DFT-r2SCAN predicts that a single NbOCl₂ sheet adopting the NbOI₂ crystal structure (at +2% strain along the halogen-bridged axis with the other axis held, relaxed from a polar start) (remark: not checked against measurements) has a lattice constant along the metal-oxygen chain axis of 3.881 Å, a lattice constant along the halogen-bridged axis of 6.847 Å, a thickness between its outer atomic planes of 3.88 Å, a metal dimerization (long minus short metal-metal distance across the halogen bridges) of 0.893 Å, an in-plane 2D polarization of 153 pC/m and an effective charge of a metal atom over its polar displacement of 9.7 e.
DFT-PBEsol predicts that a single NbOBr₂ sheet adopting the NbOI₂ crystal structure (at +4% strain along the metal-oxygen chain axis with the other axis held, relaxed from a polar start) (remark: not checked against measurements) has a lattice constant along the metal-oxygen chain axis of 4.018 Å, a lattice constant along the halogen-bridged axis of 6.966 Å, a thickness between its outer atomic planes of 4.14 Å, a metal dimerization (long minus short metal-metal distance across the halogen bridges) of 0.959 Å, an in-plane 2D polarization of 226 pC/m and an effective charge of a metal atom over its polar displacement of 8.7 e.